DFT results

Compound; Space group; Case; Method; Remark; Result
Ba2Ca2As2O; I4/mmm; -; MACE-MPA-0 (machine-learned potential); -; lowest zone-centre optic mode frequency (negative when imaginary) 62.58 1/cm
ordered Mg0.25Cd0.75S0.5Se0.5; R3m; -; PET-OMat-S (machine-learned potential); -; lowest zone-centre optic mode frequency (negative when imaginary) 30.96 1/cm
H8NC3Cl; P21/c; -1.2% uniaxial deformation along [010]; DFT-PBEsol; -; "lowest zone-centre optic mode frequency (negative when imaginary) 34.04 1/cm; ⟨ε∞⟩ 2.576; directionally averaged long-wavelength refractive index 1.605"
ordered TiNBr0.5I0.5; Pmm2; -; rev-vdW-DF2; -; lowest zone-centre optic mode frequency (negative when imaginary) 58.34 1/cm
MgAuF5; P-1; -; AM05; -; lowest zone-centre optic mode frequency (negative when imaginary) 123.2 1/cm
MgScInSiO6; R3; -; MACE-MPA-0 (machine-learned potential); -; lowest zone-centre optic mode frequency (negative when imaginary) 175.8 1/cm
Cd7ZnS6Se2; P3m1; -; Stillinger-Weber (force field); -; lowest zone-centre optic mode frequency (negative when imaginary) 32.36 1/cm
ordered In0.5Ga0.5BAs2; Cm; -; PET-MAD-S 1.6 (machine-learned potential); -; lowest zone-centre optic mode frequency (negative when imaginary) 60.25 1/cm
ordered CdSe0.5Te0.5; P-4m2; +2% uniaxial deformation along [100]; DFT-PBEsol; -; lowest zone-centre optic mode frequency (negative when imaginary) 38.05 1/cm
ordered Sc0.125In0.75Ga0.125N; P3m1; -; SevenNet-0+D3(BJ) (machine-learned potential); -; lowest zone-centre optic mode frequency (negative when imaginary) 34.77 1/cm
ordered Mg0.25Hg0.75Se0.5Te0.5; Cmmm; -; DFT-PBEsol; -; "lowest zone-centre optic mode frequency (negative when imaginary) -68.54 1/cm; reflectance at 589 nm 49.34 %; 589 nm refractive index 4.292; extinction coefficient at 589 nm 2.425; 193 nm refractive index 1.181; extinction coefficient at 193 nm 1.620"
Ru3CuGa4; R-3m; -; SevenNet-l3i5 (machine-learned potential); -; lowest zone-centre optic mode frequency (negative when imaginary) 72.23 1/cm
O3-LiCrO2; -; -; rigid-ion Morse (force field); not the ground state; lowest zone-centre optic mode frequency (negative when imaginary) 261.9 1/cm
Sn5OTe4; R-3m; -; MACE-MPA-0 (machine-learned potential); -; lowest zone-centre optic mode frequency (negative when imaginary) -223.3 1/cm
Ga4GeO4; Cmc21; -; SevenNet-l3i5 (machine-learned potential); -; lowest zone-centre optic mode frequency (negative when imaginary) 52.67 1/cm
orthorhombic SiSe2; -; +3% equibiaxial strain in (001), other strain components zero; rev-vdW-DF2; -; lowest zone-centre optic mode frequency (negative when imaginary) 43.73 1/cm
Ba3Mg2Cu2As4; P-3m1; -; DFT-PBEsol; -; lowest zone-centre optic mode frequency (negative when imaginary) 47.72 1/cm
In3AlN3Sb; Pm; -; PET-MAD-S 1.6 (machine-learned potential); -; lowest zone-centre optic mode frequency (negative when imaginary) 54.75 1/cm
In2AgSb; P4/mmm; -; PET-OMat-S (machine-learned potential); doubtful: it relaxed to a cell whose proportions differ from the given one's by over 8%; lowest zone-centre optic mode frequency (negative when imaginary) -39.50 1/cm
MnIr2In4; R-3m; -; DFT-r2SCAN; not the ground state; lowest zone-centre optic mode frequency (negative when imaginary) 56.69 1/cm
Zr5Ni3; P4/mmm; -; SevenNet-0 (machine-learned potential); -; lowest zone-centre optic mode frequency (negative when imaginary) 38.59 1/cm
In6Se5; C2/m; -; DFT-r2SCAN; -; lowest zone-centre optic mode frequency (negative when imaginary) -30.44 1/cm
MgYRh2Ge2; P-3m1; -; DFT-HSE06; -; lowest zone-centre optic mode frequency (negative when imaginary) 117.0 1/cm
Au2CuSn; Fm-3m; at 6 GPa; DFT-r2SCAN; -; lowest zone-centre optic mode frequency (negative when imaginary) 87.57 1/cm
TaNbC2; P-6m2; -; optB88-vdW; -; lowest zone-centre optic mode frequency (negative when imaginary) 149.1 1/cm
PtCo2Ge4; R-3m; -; MACE-MPA-0 (machine-learned potential); -; lowest zone-centre optic mode frequency (negative when imaginary) 77.93 1/cm
Na5InF8; C2/m; -; PET-MAD-S 1.6 (machine-learned potential); -; lowest zone-centre optic mode frequency (negative when imaginary) 82.35 1/cm
ordered Cd0.8Mg0.2S; I-4m2; -; DFT-PBEsol; -; "lowest zone-centre optic mode frequency (negative when imaginary) 42.23 1/cm; ⟨ε∞⟩ 5.796; directionally averaged long-wavelength refractive index 2.408"
Ca3SnNb2O9; P-3m1; -; DFT-PBEsol; -; lowest zone-centre optic mode frequency (negative when imaginary) -164.4 1/cm
La6YSe8; Fm-3m; -; DFT-r2SCAN; -; lowest zone-centre optic mode frequency (negative when imaginary) 66.57 1/cm
Hf3Si2; P4/mbm; -; PET-OMat-S (machine-learned potential); -; lowest zone-centre optic mode frequency (negative when imaginary) 98.20 1/cm
Zn3SSeTe; Imm2; -; MACE-MPA-0 (machine-learned potential); -; lowest zone-centre optic mode frequency (negative when imaginary) 49.20 1/cm